## KLiBe2F6 in I4_1/a
HSE results
computed energy band gap: 9.35 eV